Computed values

formula & system & method & remark & E$_{ads}$ for reactive adsorption from the gas phase (negative if exothermic) [eV] \\
\hline
Cr(CO)$_{6}$ on θ = 0.25 ML O (hcp hollows, 2×2) on Ru(0001) & coverage 0.99 per nm², reacted: split into CrC5O5 (on Ru) and CO (on Ru), 1 Cr-C bond opened & rev-vdW-DF2 & not checked against measurements; other products may be lower & -2.95 \\
SiF2 adsorbed on Si0.5Ge0.5(100)-(2×1), with one H on each dimer atom & coverage 0.82 per nm², reacted: its Si on 1 Ge and 1 Si, inserted into a surface bond, and in the surface 1 Ge-Si bond opened & RPBE-D3//r2SCAN+rVV10 & not checked against measurements; one random arrangement of the alloy; other products may be lower & -1.66 \\